* bare W(110), surface W atom (bonded to 10 W, and to Cl of the adsorbate; level with the adsorbate-free surface's top heavy atom; one of 8 alike) beside the adsorbed product of the step MoCl4* → MoCl3* + Cl* (earlier: MoCl5 dissociates at its bond to Cl), coverage 0.88 per nm²: RPBE ΔSCF on r2SCAN+rVV10 geometries (remark: its lab check passed, but had no case like this; the product may have lower forms) W 4f7/2 XPS peak position on a Fermi-referenced binding-energy scale calibrated with one measured line 31.20 eV, ΔBE(W 4f7/2) vs. the substrate peak -0.20 eV